{"compound": "Na2IF", "space_group": "P4/mmm, No. 123", "method": "PBEsol", "remark": "doubtful: the cell and its end members may not have kept one structure", "formation energy referenced to the Fm-3m phases of NaI and NaF [meV atom⁻¹]": 327.1}